| formula | space group | system | method | result |
|---|---|---|---|---|
| KPuVO₅ | C2/c, no. 15 | - | r²SCAN | magnetization M 0.50 μB/atom |
| Ni₂Pt₂Cu | Immm, no. 71 | - | r²SCAN | perceptual lightness L* 86; CIELAB a* 1; CIELAB b* 5; metric chroma C*_ab 5 |
| Ti₂Mn₄Ga₃ | C2/m, no. 12 | - | r²SCAN | bulk modulus 92 GPa |
| SrEuBr₄ | P2/m, no. 10 | - | r²SCAN+rVV10 | volume 35.1 Å^3/atom |
| Ti15Si9C | P63mc | - | r²SCAN | volume 14.7 Å^3/atom |
| Ti₂PdC | R3m, no. 160 | - | r²SCAN | ε′(633 nm) 1.8; imaginary part of the relative permittivity at 633 nm 18 |
| Hf2TiNbO | P4/mmm | - | r²SCAN | R(450 nm) 50 %; R(550 nm) 55 %; R(633 nm) 59 %; R(650 nm) 60 % |
| CaNi₂Al₃ | P6/mmm, no. 191 | - | r²SCAN | perceptual lightness L* 73; CIELAB a* 5; CIELAB b* -4; metric chroma C*_ab 6 |
| RbScSnI₆ | P312, no. 149 | - | r²SCAN+rVV10 | volume 44.7 Å^3/atom |
| Nb₂Ga₃ | P4/m, no. 83 | - | r²SCAN | density of states at the Fermi energy 0.47 per eV per atom |
| Rb₃PbGe₂Cl₉ | P3̄m1, no. 164 | - | HSE06 | computed minimum direct band gap 1.63 eV; computed E_g^SOC 1.00 eV; computed minimum direct band gap with spin-orbit coupling 1.00 eV |
| FrMnSe2 | C2/c | - | r²SCAN+rVV10 | magnetization M 0.00 μB/atom |
| Rb2LaNpO6 | Fm-3m | 237Np Mössbauer spectrum | r²SCAN | Np isomer shift relative to NpAl₂ -83 mm/s; e²qQ for Np 0.00 mm/s |
| BaCu₂SnS₄ (CBTS) | C2, no. 5 | - | r²SCAN | C44 18.4 GPa; C55 12.4 GPa; C66 26.5 GPa; C15 -1.7 GPa; C25 -4.4 GPa; C35 -0.1 GPa |
| Co9Te16 | P2/m | - | r²SCAN | volume 22.3 Å^3/atom |
| Y6PtCu2 | Immm | - | r²SCAN | ε′(633 nm) -3.9; imaginary part of the relative permittivity at 633 nm 21 |
| Cu5Au6Zn | Immm | - | r²SCAN | 3d-projected local density of states at the Fermi level per eV per copper atom 0.10; 5d-projected local density of states at the Fermi level per eV per gold atom 0.085; 3d-projected local density of states at the Fermi level per eV per zinc atom 0.006 |
| VMo₄Al | C2/m, no. 12 | - | r²SCAN | worst-axis ρ_0λ 16.2 ×10⁻¹⁶ Ω m² |
| Cs₃Ce₂AcS₆ | C2/m, no. 12 | - | r²SCAN+rVV10 | formation energy per atom -2.15 eV/atom |
| RbPuBrCl₃ | C2/m, no. 12 | - | r²SCAN+U | 4p-projected electron count per Rb site in the occupied bands 6.0; occupied Rb 4p band centre relative to the VBM -10.06 eV; 6d-projected electron count per Pu site in the occupied bands 1.8; 5f-projected electron count per Pu site in the occupied bands 5.2; occupied Pu 5f band centre relative to the VBM -0.62 eV; 4p-projected electron count per Br site in the occupied bands 5.4 |
| SrPt₂ZnAl | I4̄m2, no. 119 | - | r²SCAN | density of states at the Fermi energy 0.38 per eV per atom |
| CaY2 | I4/mmm | - | r²SCAN | normalized volume derivative of the magnetic moment, (V/M)(dM/dV) -0.26; incompressibility K 29.1 GPa |
| Ni2GaAl | P4/mmm | - | r²SCAN | ⟨q_Bader⟩(Ni) -1.08 e; ⟨q_Bader⟩(Ga) 0.27 e; ⟨q_Bader⟩(Al) 1.89 e |
| Ag₃OF | P2₁/c, no. 14 | - | r²SCAN | ⟨q_Bader⟩(Ag) 0.57 e; ⟨q_Bader⟩(O) -0.97 e; ⟨q_Bader⟩(F) -0.75 e |